Simulation summary

[r2SCAN+rVV10//rev-vdW-DF2] H2 adsorbed on H-precovered Rh(111) with 7.9 H atoms per nm², surface cell area 1.01 nm² (remark: the same calculation in rev-vdW-DF2 missed its lab check on clean surfaces; the slab's lower magnetic state isn't used): binding energy to the surface (negative if bound) = -0.57 eV
[HSE06-D3//r2SCAN+rVV10] aniline adsorbed on bare β-Ga2O3(010), coverage 0.73 × 10¹⁴ cm⁻², molecular state (remark: the surface is metastable, as it has a lower form): ΔE_ads (negative means binding) = -2.30 eV
[HSE06-D3//r2SCAN+rVV10] W(CO)6 adsorbed on Si0.5Ge0.5(100)-(2×1), with one Cl on each dimer atom, coverage 0.82 per nm², intact (remark: not checked against measurements; one random arrangement of the alloy): ΔE_ads (negative means binding) = -0.51 eV
[r2SCAN+rVV10//rev-vdW-DF2] SiCl4 adsorption on Ru/Si-terminated CsCl-type RuSi(110) (remark: the same calculation in rev-vdW-DF2 missed its lab check): binding energy to the surface (negative if bound) = -0.52 eV, formation energy E_f with respect to gaseous HCl, SiH4 and H2 = -3.85 eV
[vdW-DF2] WCl5 adsorbed on a bare CoSi2(111) slab with a Si-Co-Si surface trilayer, coverage 0.91 × 10¹⁴ cm⁻², molecular state (remark: not checked against measurements; at best metastable, as a reacted form is lower in r2SCAN+rVV10): ΔE_ads (negative means binding) = -1.02 eV
[rev-vdW-DF2] Ni(dmap)2 adsorbed on Ni-terminated δ-Ni2Si(100) (axes b < a < c) precovered with 5.1 I per nm², 1.57 nm² cell, dmap: 1-dimethylamino-2-propoxide (remark: this method missed its lab check on clean surfaces): binding energy to the surface (negative if bound) = -1.14 eV
[rev-vdW-DF2] RuCp2 adsorbed on TiN(111), with a full layer of O in the places of the next N, coverage 1.08 per nm², intact (remark: not checked against measurements; an idealized termination; a bond of the surface opens): ΔE_ads (negative means binding) = -0.57 eV
[rev-vdW-DF2] Ru(PhEt)(chd) adsorbed on Ru(0001) precovered with 1.3 PhEt per nm², 1.59 nm² cell, PhEt: ethylbenzene, chd: 1,3-cyclohexadiene (remark: this method missed its lab check on clean surfaces): binding energy to the surface (negative if bound) = -1.26 eV, ΔΔE_ads vs. clean surface (positive = weaker binding) = 0.68 eV
[RPBE-D3//r2SCAN+rVV10] MgCp2 adsorbed on fluorinated α-Al2O3(0001), with 15.3 bridging F per nm², coverage 0.73 × 10¹⁴ cm⁻², molecular state (remark: not checked against measurements): ΔE_ads (negative means binding) = -0.42 eV
[HSE06-D3//r2SCAN+rVV10] aminated m-HfO2(001) (3.8 bridging NH2, 3.8 bridging OH per nm²) with adsorbed H2S, coverage 0.95 × 10¹⁴ cm⁻², molecular state (remark: not checked against measurements; the surface is metastable, as it has a lower form): ΔE_ads (negative means binding) = -0.57 eV
[RPBE//rev-vdW-DF2] Si2H6 adsorbed on O-precovered Mo(110) with 10.7 O atoms per nm², surface cell area 1.12 nm² (remark: the same calculation in rev-vdW-DF2 missed its lab check on clean surfaces; the layer rearranges into a higher form than its reference, and a lower one may exist; an adsorbate has partly split; an adsorbed state may be short-lived; it may split as it lands; the layer has a lower arrangement that the search missed): binding energy to the surface (negative if bound) = 0.31 eV
[ωB97M-V//r2SCAN+rVV10] atomic Cl adsorbed on zinc-blende ZnS(110), with one H2S for each top Zn, a third of them split into SH and H, coverage 0.82 per nm² (remark: not checked against measurements; the surface is metastable, as it has a lower form; at best metastable, as a reacted form is lower in r2SCAN+rVV10): ΔE_ads (negative means binding) = -1.02 eV, ΔE_ads relative to ½ Cl2(g) = 0.23 eV